BeCd5Te6 [R3] by HSE06 => calculated E_gap 1.83 eV
anatase-type zirconium(IV) oxide [I4_1/amd] by r2SCAN => calculated E_gap 4.48 eV [measured: ZrO2 (phase not stated): band gap 5.8 eV (gate oxide)]
K2SnHfTe4 [P2/m] by HSE06 => calculated E_gap 0.47 eV
ScV2B6 [P6/mmm] by PBEsol => calculated E_gap 0.00 eV
low cristobalite (silicon(IV) oxide) by GW (G0W0@HSE06) => calculated E_gap 9.17 eV [measured: SiO2 (amorphous, fused silica): band gap 9.0 eV (298 K)]
MoSbBi [I4/mmm], +0.5% biaxial strain in the (001) plane by HSE06+D3(BJ) => calculated E_gap 0.00 eV
V3ZnCu [I4mm] by PBEsol => calculated E_gap 0.00 eV
MgScAuCu [F-43m] by HSE06 => calculated E_gap 0.00 eV
Cs2SrCaBr6 [Fm-3m] by MS0 => calculated E_gap 5.25 eV
Al4Sb3P [P-43m] by TASK => calculated E_gap 1.77 eV
AuAl [Pnma] by PBEsol => calculated E_gap 0.00 eV [measured: AuAl (monoclinic B31, P21/m): band gap 0 eV (metallic, no gap)]
FeAsTe [P2_1/c], -3% uniaxial strain along [010], other dimensions held by HISS => calculated E_gap 1.82 eV
B4P3Sb [Amm2], +1.5% uniaxial strain along [001], other dimensions held by HSE06 => calculated E_gap 0.98 eV
Zr6CdGa [Pm-3] by HSE06 => calculated E_gap 0.00 eV
cesium hexachloroplutonate(IV) [P-3m1] by HSE06 => calculated E_gap 3.04 eV
CaNiPt2Al2 [Cmmm] by HSE06 => calculated E_gap 0.00 eV